Simulation summary

## Ca2NiZn7 (space group #21), Au_Zn defect (site 2 of 5), 1 out of 21
r²SCAN results
remark: doubtful
density of states within about 0.4 eV of the Fermi energy: 0.443 states/eV per atom

## W2RhCo (space group I4/mmm), Cu substituting for Co, 1 in 8
PBEsol results
density of states within about 0.4 eV of the Fermi energy: 0.620 states/eV per atom

## (100) PrSF surface (space group #129), 3.9 Å thick
PBEsol+SOC results
WF: 4.7 eV

## PtPd8Sn2 (space group #71)
PBEsol results
atomic volume: 16 Å³ per atom

## Ta2Fe3Co (space group #194)
EAM (force field) results
bulk modulus B: 213 GPa

## In2Al3Sb5 (space group Imm2)
sX-LDA results
calculated smallest direct gap: 0.843 eV
directionally averaged hole effective mass (harmonic mean): 0.302 m0

## InTeS2 (space group #166)
r²SCAN results
calculated band gap E_g: 0.0 eV

## Rh2NiInC (space group #123)
LAK results
density of states within about 0.4 eV of the Fermi energy: 0.539 states/eV per atom

## CrPt4 (space group C2/m), Au substituting for Pt (site 1 of 2), 1 in 24
r²SCAN results
density of states within about 0.4 eV of the Fermi energy: 1.086 states/eV per atom
DOS spin polarization near E_F: 0.30 %
net magnetic moment of the simulation cell (spin only): 0.424 μ_B
highest spin moment of any atom: 3.208 μ_B

## MgCoCrS4 (space group #74), Nb_Cr defect, 1 out of 4
SevenNet-l3i5 (machine-learned potential) results
energy of substitution: 0.0 eV

## 1T-tantalum disulphide, In_Ta defect, 1 out of 9
r²SCAN+rVV10 results
energy of substitution: 2.4 eV

## Ti5Ru4Al (space group #123), neutral H_i defect, cell size N_atoms = 40
SG4 results
density of states within about 0.4 eV of the Fermi energy: 0.536 states/eV per atom

## Zn2PBr (space group #122), neutral V_Br defect, 32-atom supercell, referenced to the pure elements
PBEsol results
ΔE_f: 3.7 eV

## Ni5Cu2 (space group #12)
PET-OMat-S (machine-learned potential) results
E_f: 0.0 eV per atom

## (100) HfTi2C surface (space group #65), 6.9 Å thick
HSE06 results
remark: doubtful: it includes the strain energy of another functional's geometry
specific surface energy: 2.0 J/m2

## hexagonal trilithium antimonide (space group #194), neutral Sb_i defect, biaxially strained by +2.4% in the (0001) plane, supercell of 24 atoms, antimony-rich
WC results
remark: doubtful: it includes the strain energy of another functional's geometry
ΔE_f: 0.8 eV

## Nb12Al3Sn (space group #47), neutral V_Nb defect (site 5 of 5), cell size N_atoms = 32
HSE06 results
density of states within about 0.4 eV of the Fermi energy: 0.823 states/eV per atom

## Zn2VO4 (space group #227)
BEEF-vdW results
magnetic moment per atom: 0.1 μ_B/atom

## Hf10In3Sb3 (space group #189)
optB88-vdW results
density of states within about 0.4 eV of the Fermi energy: 0.628 states/eV per atom

## plumbic oxide (PbO2) (space group #87), (110) face, 15.9 Å thick
r²SCAN results
calculated band gap E_g: 0.8 eV
observed: bulk PbO2 (β, P42/mnm): optical gap = 1.7 eV

## Mg9InSn2 (space group P4/mmm)
AM05 results
remark: doubtful
density of states within about 0.4 eV of the Fermi energy: 0.358 states/eV per atom

## Cs2BaThS4 (space group #10), neutral S_Th defect, cell size N_atoms = 32
r²SCAN results
average outward displacement of the defect's nearest neighbors: 0.179 angstrom
maximum atomic displacement in the host lattice: 0.874 angstrom

## LuAu4 (space group I4/m), (110) surface, 14.1 Å film
BLYP results
WF: 4.2 eV

## TiVS3 (space group P21/m), (100) surface, 11.4 Å film
PBEsol results
WF: 4.8 eV